According to r2SCAN with HSE06 band edges, a substitutional Nb impurity at the Si site (NbSi) in 3C-SiC (in the growth that favours it most) (remark: further charges may be stable) has a formation energy in the +1 charge state with the Fermi level at the valence band maximum of 1.76 eV, a formation energy in the 0 charge state with the Fermi level at the valence band maximum of 3.84 eV and a formation energy in the -1 charge state with the Fermi level at the valence band maximum of 7.01 eV.